{"formula": "first intermediate in the aqueous oxidation of the Si-Si bond of SiH(OH)2-SiH3 (a cluster model of silicon) by peracetic acid with HF", "case": "3 further explicit waters, etchant at 1 mol/L, its parts already together, multistep oxidation; at this point: adduct", "xc": "ωB97M-V/SMD//B3LYP-D4", "Wiberg bond index of the Si–Si bond to the leaving group": 0.88, "partial charge on the central Si from IAO population analysis [e]": 1.21, "IAO charge on the leaving Si [e]": 0.31}
{"formula": "earliest first-order saddle point in the aqueous hydrolysis of the Si-Si linkage of SiF3-SiH(SiH3)2, a cluster representing silicon", "case": "3 further explicit waters, in pure water, associative path; at this point: Si-O forms", "xc": "ωB97M-V/SMD//B3LYP-D4", "Wiberg bond index of the Si–Si bond to the leaving group": 0.92, "partial charge on the central Si from IAO population analysis [e]": 1.67, "IAO charge on the leaving Si [e]": -0.06, "WBI of the forming Si–O bond": 0.22}
{"formula": "earliest transition state on the aqueous H2O2 oxidation path of the Si-Si bond of the silicon cluster Si(SiH3)F2-SiH3", "case": "1 further explicit water, etchant at 1 mol/L, multistep oxidation; at this point: Si-O forms", "xc": "ωB97M-V/SMD//B3LYP-D4", "Wiberg bond index of the Si–Si bond to the leaving group": 0.92, "partial charge on the central Si from IAO population analysis [e]": 1.15, "IAO charge on the leaving Si [e]": 0.33, "WBI of the forming Si–O bond": 0.39}
{"formula": "earliest transition state on the aqueous H2O2 oxidation path of the Si-Si bond of the silicon cluster SiF3-SiH2F", "case": "3 further explicit waters, etchant at 1 mol/L, multistep oxidation; at this point: Si-O forms", "xc": "ωB97M-V/SMD//B3LYP-D4", "Wiberg bond index of the Si–Si bond to the leaving group": 0.89, "partial charge on the central Si from IAO population analysis [e]": 1.64, "IAO charge on the leaving Si [e]": 0.88}
{"formula": "first transition state in the aqueous cleavage of the Si-Si bond of Si(OH)3-Si(SiH3)2GeH3 (a cluster model of SiGe) by HF2⁻", "case": "3 further explicit waters, etchant at 1 mol/L, associative path; at this point: Si-F forms and H transfer", "xc": "ωB97M-V/SMD//B3LYP-D4", "Wiberg bond index of the Si–Si bond to the leaving group": 0.85, "partial charge on the central Si from IAO population analysis [e]": 1.58, "IAO charge on the leaving Si [e]": -0.21, "WBI of the forming Si–F bond": 0.23}
{"formula": "Si(SiH3)(OH)2-SiH3 (Si cluster model), second transition state of Si-Si bond cleavage by F⁻ in aqueous solution", "case": "4 further explicit waters, etchant at 1 mol/L, associative path; at this point: Si-Si breaks", "xc": "ωB97M-V/SMD//B3LYP-D4", "Wiberg bond index of the Si–Si bond to the leaving group": 0.22, "partial charge on the central Si from IAO population analysis [e]": 1.49, "IAO charge on the leaving Si [e]": -0.24}
{"formula": "second transition state in the aqueous cleavage of the Si-Si bond of SiF3-SiH2CH3 (a cluster model of carbon-doped silicon) by HF2⁻", "case": "3 further explicit waters, etchant at 1 mol/L, associative path; at this point: Si-F forms and H transfer", "xc": "ωB97M-V/SMD//B3LYP-D4", "Wiberg bond index of the Si–Si bond to the leaving group": 0.87, "partial charge on the central Si from IAO population analysis [e]": 1.65, "IAO charge on the leaving Si [e]": 0.51, "WBI of the forming Si–F bond": 0.17}
{"formula": "third transition state in the aqueous cleavage of the Si-Si bond of SiF3-SiH(SiH3)2 (a cluster model of silicon) by F⁻", "case": "3 further explicit waters, etchant at 1 mol/L, associative path; at this point: Si-Si breaks", "xc": "ωB97M-V/SMD//B3LYP-D4", "Wiberg bond index of the Si–Si bond to the leaving group": 0.11, "partial charge on the central Si from IAO population analysis [e]": 2.04, "IAO charge on the leaving Si [e]": -0.44}
{"formula": "third intermediate in the aqueous cleavage of the Si-Si bond of SiF3-SiH(SiH3)2 (a cluster model of silicon) by water", "case": "3 further explicit waters, in pure water, associative path; at this point: adduct", "xc": "ωB97M-V/SMD//B3LYP-D4", "Wiberg bond index of the Si–Si bond to the leaving group": 0.86, "partial charge on the central Si from IAO population analysis [e]": 1.68, "IAO charge on the leaving Si [e]": -0.09, "WBI(Si–O, new bond)": 0.66}
{"formula": "first transition state in the aqueous oxidation of the Si-Si bond of Si(OH)-Si at a corner of a ten-atom cage cut from silicon and capped with H, as on a (111) face (a cluster model of silicon) by H2O2 with F⁻", "case": "3 further explicit waters, etchant at 1 mol/L, its parts already together, multistep oxidation; at this point: Si-O forms and H transfer", "xc": "ωB97M-V/SMD//B3LYP-D4", "Wiberg bond index of the Si–Si bond to the leaving group": 0.93, "partial charge on the central Si from IAO population analysis [e]": 0.71, "IAO charge on the leaving Si [e]": 0.18, "WBI of the forming Si–O bond": 0.28}
{"formula": "intermediate in the aqueous oxidation of the Si-Si bond of SiH(NH2)2-SiH3 (a cluster model of silicon-rich nitride) by HO2⁻", "case": "3 further explicit waters, etchant at 1 mol/L, multistep oxidation; at this point: adduct", "xc": "ωB97M-V/SMD//B3LYP-D4", "Wiberg bond index of the Si–Si bond to the leaving group": 0.87, "partial charge on the central Si from IAO population analysis [e]": 1.14, "IAO charge on the leaving Si [e]": 0.26, "WBI(Si–O, new bond)": 0.38}
{"formula": "second intermediate of Si–Si bond scission in SiH2(SiH3)–SiH3 (Si cluster model) by aqueous HF2⁻", "case": "no further explicit waters, etchant at 1 mol/L, associative path; at this point: with the bond broken and a new group on the center", "xc": "ωB97M-V/SMD//B3LYP-D4", "Wiberg bond index of the Si–Si bond to the leaving group": 0.25, "partial charge on the central Si from IAO population analysis [e]": 0.82, "IAO charge on the leaving Si [e]": -0.11, "WBI(Si–F, new bond)": 0.52}
{"formula": "intermediate in the aqueous oxidation of the Si-Si bond of SiH(SiH3)F-SiH3 (a cluster model of silicon) by H2O2 with NH3", "case": "3 further explicit waters, etchant at 1 mol/L, its parts already together, multistep oxidation; at this point: adduct", "xc": "ωB97M-V/SMD//B3LYP-D4", "Wiberg bond index of the Si–Si bond to the leaving group": 0.95, "partial charge on the central Si from IAO population analysis [e]": 0.77, "IAO charge on the leaving Si [e]": 0.33, "WBI(Si–O, new bond)": 0.43}
{"formula": "second transition state in the aqueous oxidation of the Si-Si bond of SiH(OH)-Si on an edge of a ten-atom cage cut from silicon and capped with H, as on a (100) face (a cluster model of silicon) by H2O2 with F⁻", "case": "3 further explicit waters, etchant at 1 mol/L, its parts already together, multistep oxidation; at this point: Si-O forms, Si-Si breaks, O-O breaks and 2 H transfers", "xc": "ωB97M-V/SMD//B3LYP-D4", "Wiberg bond index of the Si–Si bond to the leaving group": 0.65, "partial charge on the central Si from IAO population analysis [e]": 0.93, "IAO charge on the leaving Si [e]": -0.02}
{"formula": "initial transition state for cleaving the Si-Si bond of SiF3-SiH2OH (cluster model of Si) with aqueous HF", "case": "3 further explicit waters, etchant at 1 mol/L, associative path; at this point: Si-F forms, Si-O forms and H transfer", "xc": "ωB97M-V/SMD//B3LYP-D4", "Wiberg bond index of the Si–Si bond to the leaving group": 0.87, "partial charge on the central Si from IAO population analysis [e]": 1.63, "IAO charge on the leaving Si [e]": 0.73}
{"formula": "first saddle point on the aqueous pathway for Si-Si bond cleavage in SiH(SiH3)2-SiH3 (Si cluster model) by F⁻", "case": "4 further explicit waters, etchant at 1 mol/L, associative path; at this point: Si-F forms", "xc": "ωB97M-V/SMD//B3LYP-D4", "Wiberg bond index of the Si–Si bond to the leaving group": 0.87, "partial charge on the central Si from IAO population analysis [e]": 0.24, "IAO charge on the leaving Si [e]": 0.24, "WBI of the forming Si–F bond": 0.18}
{"formula": "intermediate in the aqueous oxidation of the Si-Si bond of SiH(SiH3)2-SiH3 (a cluster model of silicon) by H2O2", "case": "1 further explicit water, etchant at 1 mol/L, multistep oxidation; at this point: with the bond whole", "xc": "ωB97M-V/SMD//B3LYP-D4", "Wiberg bond index of the Si–Si bond to the leaving group": 0.95, "partial charge on the central Si from IAO population analysis [e]": -0.02, "IAO charge on the leaving Si [e]": 0.53}
{"formula": "aqueous-phase intermediate of the oxidation of SiH2(SiH3)-SiH3, a silicon cluster model, at its Si-Si bond by the HO2⁻ anion", "case": "1 further explicit water, etchant at 1 mol/L, multistep oxidation; at this point: with the bond whole", "xc": "ωB97M-V/SMD//B3LYP-D4", "Wiberg bond index of the Si–Si bond to the leaving group": 0.91, "partial charge on the central Si from IAO population analysis [e]": 0.14, "IAO charge on the leaving Si [e]": 0.55}
{"formula": "the first transition state in the aqueous cleavage of the Si-Si bond of SiH(OH)-SiH2 in the ring SiH(OH)(SiH2)5 (a cluster model of amorphous silicon) by water", "case": "3 further explicit waters, in pure water, direct path with no adduct; at this point: Si-O forms, Si-Si breaks and H transfer", "xc": "ωB97M-V/SMD//B3LYP-D4", "Wiberg bond index of the Si–Si bond to the leaving group": 0.09, "partial charge on the central Si from IAO population analysis [e]": 1.20, "IAO charge on the leaving Si [e]": -0.34, "WBI of the forming Si–O bond": 0.71}
{"formula": "first transition state in the aqueous cleavage of the Si-Si bond of SiH(OH)-SiH2 in the ring SiH(OH)(SiH2)5 (a cluster model of amorphous silicon) by F⁻", "case": "3 further explicit waters, etchant at 1 mol/L, associative path; at this point: Si-F forms", "xc": "ωB97M-V/SMD//B3LYP-D4", "Wiberg bond index of the Si–Si bond to the leaving group": 0.95, "partial charge on the central Si from IAO population analysis [e]": 0.76, "IAO charge on the leaving Si [e]": 0.18, "WBI of the forming Si–F bond": 0.17}
{"formula": "the second intermediate in the aqueous oxidation of the Si-Si bond of Si(SiH3)F2-SiH3 (a cluster model of silicon) by HO2⁻", "case": "no further explicit waters, etchant at 1 mol/L, multistep oxidation; at this point: with the bond whole", "xc": "ωB97M-V/SMD//B3LYP-D4", "Wiberg bond index of the Si–Si bond to the leaving group": 0.76, "partial charge on the central Si from IAO population analysis [e]": 1.00, "IAO charge on the leaving Si [e]": 0.64}